Calculated properties

Mn4Fe3Al in P4mm by DFT-r2SCAN → modulus of rigidity 40 GPa, modulus of elasticity in tension 106 GPa